Calculated properties

Ca3CdO2S2 (Pmm2) by r2SCAN (remark: doubtful: the cell and its end members may not have kept one structure) -> energy of mixing from Ca2OS and Cd2OS in the Pmmn structure -16.03 meV/atom
SrAu2Cu(10-10) (R-3m), 10.2 Å film by HSE06 (remark: doubtful: it includes the strain energy of another functional's geometry) -> surface energy 0.85 J/m²
SrFeN2, (110) film, about 9 Å thick (on the ordered crystal's own axes) by r2SCAN -> work function 1.90 eV
Sc2MnS4 (C2/m), N_S (4-fold site), 1 in 16 by r2SCAN -> net spin moment of the cell 1 μB, largest spin moment on one atom 4.395 μB
LaPdGeN(100) (P4/nmm), 7.9 Å film by EV93 -> density of states within about 0.2 eV of the Fermi level 0.547 states/eV per atom
MnSnF6 (P-1), Fe substituting for Mn, 1 in 4 by BEEF-vdW -> theoretical gap between filled and empty levels 0.457 eV
Mg3Y3AuAgCu (P3) by r2SCAN -> lattice constant a 7.634 Å, lattice constant c 4.012 Å
SrAgCu(11-20) (P-6m2), 6.7 Å film by r2SCAN (remark: doubtful) -> density of states within about 0.2 eV of the Fermi level 0.348 states/eV per atom
YScGa (Pnma), (001) surface, 8.2 Å film by PBEsol -> theoretical band gap 0.00 eV
Ca2Pt4GaSi3 (P-4m2), neutral Si vacancy (4-fold site), 40-atom cell, from the pure elements by r2SCAN+SOC (remark: doubtful: it includes the strain energy of another functional's geometry) -> formation energy 1.46 eV
Sc4BBi2 (I4/mmm) by HSE06 -> density of states within about 0.2 eV of the Fermi level 0.577 states/eV per atom
Ta3MoGa2C2 (P3m1), Pb_Ga (next to 6 Ga and 6 Ta), 1 in 8 by mBEEF -> density of states within about 0.4 eV of the Fermi level 0.420 states/eV per atom
Au8CuGe2 (C2/m) by r2SCAN -> lattice constant a 8.078 Å, lattice constant b 10.72 Å, lattice constant c 4.927 Å
Ba2AgO6I (R-3), neutral V_Ba, 40-atom cell, from the pure elements by PBEsol -> formation energy 8.27 eV
TaVCrC2 (R3m), (11-20) surface, 8.9 Å film by PBEsol -> density of states within about 0.2 eV of the Fermi level 0.726 states/eV per atom, spin polarisation near the Fermi level -2.76 %
MgSc6Ir5 (C2/m), Rh_Ir (site 1 of 3), 1 in 10 by HSE06 -> substitution energy 0.11 eV